Computed values

As measured, GdVO4 (I41/amd) has a thermal conductivity of 9.5 W/(m K) (single crystal, along c, undoped, approximate literature average). With Boltzmann equation in r²SCAN, we obtain for scheelite GdVO₄ (remark: without scattering by spins) a ratio of the best direction's lattice thermal conductivity to the worst's at 300 K by the Boltzmann equation in r2SCAN of 1.19, a lattice thermal conductivity in its worst direction at 300 K by the Boltzmann equation in r2SCAN of 5.65 W/(m K), a mean lattice thermal conductivity at 300 K by the Boltzmann equation in r2SCAN of 6.37 W/(m K) and a mean lattice thermal conductivity in r2SCAN at 300 K in grains of 20 nm of 2.93 W/(m K).
Calculations on Tb₄Zn₃Al (space group Im3̄m, #229) with r2SCAN meta-GGA (remark: 4f moments left out) yield a net moment of 0.00 μB per atom.
Calculations on LiNbO₂ (space group P6₃/mmc, #194) with r²SCAN+rVV10 yield a net moment of 0.00 μB per atom.
With r2SCAN meta-GGA, we obtain for α-SrCN₂ (space group Pnma, #62) a bulk modulus of 57 GPa.
Calculations on the BaCdO₂(101) surface (space group Pnma, #62) with r²SCAN+rVV10 yield a surface energy of 0.98 J/m².
Calculations on the (110) surface of Ca5Ge2N6 (space group C2/c) with r2SCAN meta-GGA yield a surface energy of 1.05 J/m².
Calculations on the (01-11) surface of SrCl2·6H2O (space group P321) with r²SCAN+rVV10 yield a surface energy of 0.27 J/m².
With r²SCAN+rVV10, we obtain for the (111) surface of Be2Sn2As3P (space group C2) (remark: may be polar) a surface energy of 1.04 J/m².
Calculations on RuAsTe (space group P2₁/c, #14) with r²SCAN+rVV10 yield a calculated band gap of 1.10 eV.
With Meep, on r²SCAN+U with the gap of HSE06, we obtain for Li₅Ni₃Ti₂O₁₀ (space group P1̄, #2) a wire-grid extinction ratio at 248 nm of 10.4 dB and a wire-grid transmittance at 248 nm of 69 %.
With r2SCAN meta-GGA, we obtain for the BiPd₂O₄(001) surface (space group P1̄, #2) a work function of 4.42 eV.
Calculations on the (100) surface of Bi3Se2S2 (space group C2/m) with r²SCAN+rVV10 yield a surface energy of 0.26 J/m².
With Boltzmann equation in the hybrid HSE06, we obtain for Mg₂Zn₃TeS₄ (space group I4̄m2, #119) (temperature: 300) a mean lattice thermal conductivity at 300 K by the Boltzmann equation in HSE06 of 7.75 W/(m K), a lattice thermal conductivity in its worst direction at 300 K by the Boltzmann equation in HSE06 of 3.69 W/(m K), a ratio of the best direction's lattice thermal conductivity to the worst's at 300 K by the Boltzmann equation in HSE06 of 2.65 and a mean width of the phonons, as a share of their frequency, at 300 K by the Boltzmann equation in HSE06 of 1.56 %.
With r²SCAN with the coupling to phonons, we obtain for YCu₂Ge₂ (space group I4/mmm, #139) a Sommerfeld coefficient γ in r2SCAN of 3.50 mJ/(mol K²).
As measured, AlN (P63mc) has a band gap of 6.2 eV (wurtzite, 300 K, direct). Calculations on wurtzite AlN (space group P63mc) with r²SCANh yield a calculated band gap of 5.67 eV.
Calculations on beta′-MoO3 (space group P21/c) with r2SCAN meta-GGA yield a shear modulus of 42 GPa and a Young's modulus of 89 GPa.
Calculations on MgCd₂ZnS₄ (space group I4̄, #82) with Boltzmann equation in r²SCAN+rVV10 yield a share of the lattice thermal conductivity that is tunnelling between modes at 300 K by the Boltzmann equation in r2SCAN of 1.00 %, a ratio of the best direction's lattice thermal conductivity to the worst's at 300 K by the Boltzmann equation in r2SCAN of 1.07, a lattice thermal conductivity in its worst direction at 300 K by the Boltzmann equation in r2SCAN of 7.70 W/(m K), a mean width of the phonons, as a share of their frequency, at 300 K by the Boltzmann equation in r2SCAN of 1.40 % and a mean lattice thermal conductivity in r2SCAN with dispersion forces at 300 K of 8.06 W/(m K).
Calculations on NiO (space group Fm3̄m, #225) with r²SCAN+U yield a lowest optical vibration at Γ of 390 cm⁻¹.
Calculations on the Cd₄ZnSe₅(112̄0) surface (space group R3m, #160) with r²SCAN+rVV10 yield a surface energy of 0.45 J/m².
With r²SCAN+rVV10, we obtain for MgCdSe₂ (space group Pmn2₁, #31) a lattice thermal conductivity in its best direction at 300 K by the Boltzmann equation in r2SCAN of 5.69 W/(m K).
Calculations on Li₂Cr(CO₃)(PO₄) (space group P2₁, #4) with r²SCAN+U yield a free path beyond which half of the heat is carried at 300 K by the Boltzmann equation in r2SCAN+U of 20.8 nm and a share of the heat-carrying phonons' scattering that is by four-phonon collisions at 300 K by the Boltzmann equation in r2SCAN+U of 16.2 %.
With r2SCAN meta-GGA, we obtain for the Ni₄Si(231) surface (space group I4/m, #87) (no spin) a surface energy of 2.23 J/m².
With r²SCAN+rVV10, we obtain for Y₅Al (space group C2/m, #12) a bulk modulus of 45 GPa.
With AMSET without the carriers' screening of phonons (r²SCAN's bands fitted to HSE06's, with spin-orbit coupling), we obtain for chalcopyrite MgSiAs₂ a mobility of electrons at 900 K by AMSET of 68 cm²/(V s), a peak power factor with electrons at 900 K by AMSET of 27.6 μW/(cm K²), a Seebeck coefficient with 10¹⁹ electrons per cm³ at 900 K by AMSET of -321 μV/K, a peak figure of merit with electrons at 900 K for an assumed lattice of 0.81, a mobility of electrons at 900 K by AMSET along the second-best axis of 68 cm²/(V s) and a rate at which polar phonons scatter electrons in the pure crystal at 900 K of 64.0 per ps.
With r²SCAN, harmonic, we obtain for LiCuGe (space group P-6m2) a lowest optical phonon at Γ (negative if imaginary) by r2SCAN of 87 cm⁻¹, a highest phonon at Γ without the LO shift by r2SCAN of 329 cm⁻¹, a lowest phonon among the waves that double the cell (negative if imaginary) by r2SCAN of 50 cm⁻¹, a most imaginary phonon (negative, or 0 if there is none) by r2SCAN of 0 cm⁻¹, a top of the phonon spectrum by r2SCAN of 387 cm⁻¹ and a mean phonon frequency by r2SCAN of 197 cm⁻¹.
Calculations on SrCa₂UN₄ (space group Fmm2, #42) with r2SCAN meta-GGA yield a lattice thermal conductivity in its best direction at 300 K by the Boltzmann equation in r2SCAN of 7.70 W/(m K).
Calculations on SrYScTe₄ (space group P2/m, #10) with r²SCAN+rVV10 yield an energy of formation of -1.67 eV per atom.
With r2SCAN meta-GGA, we obtain for Y₃Cu₂Ga₃ (space group Cmcm, #63) a shear modulus of 49 GPa and a Young's modulus of 123 GPa.
With r²SCAN+U+rVV10, we obtain for KCu₂H₃P₂O₈F₂ (space group C2/m, #12) a bulk modulus of 56 GPa.
Calculations on CrVO4-type VPO4 (space group Cmcm) (temperature: 300) with HSE06 hybrid DFT yield a share of the heat-carrying phonons' scattering that is by four-phonon collisions at 300 K by the Boltzmann equation in HSE06 of 3.3 % and a free path beyond which half of the heat is carried at 300 K by the Boltzmann equation in HSE06 of 47.8 nm.
With r2SCAN meta-GGA, we obtain for LaGaOSe₂ (space group Pca2₁, #29) a lattice thermal conductivity along a at 300 K by the Boltzmann equation in r2SCAN of 4.47 W/(m K), a lattice thermal conductivity along b at 300 K by the Boltzmann equation in r2SCAN of 2.07 W/(m K), a lattice thermal conductivity along c at 300 K by the Boltzmann equation in r2SCAN of 5.24 W/(m K), a free path beyond which half of the heat is carried at 300 K by the Boltzmann equation in r2SCAN of 32.0 nm, a mean lattice thermal conductivity with one isotope of each element at 300 K by the Boltzmann equation in r2SCAN of 4.00 W/(m K) and a share of the heat-carrying phonons' scattering that is by four-phonon collisions at 300 K by the Boltzmann equation in r2SCAN of 6.2 %.
With HSE06 hybrid DFT, we obtain for cubic K2LiAlF6 (space group Fm-3m) a calculated least direct gap of 10.36 eV.